monoclinic Sr3W2O9 (C2/c, no. 15), (113)-oriented surface / DFT-r2SCAN / IP 6.90 eV
trigonal Sr2MgCl6 (P-3, no. 147), (0001)-oriented surface / r2SCAN+rVV10 / IP 7.35 eV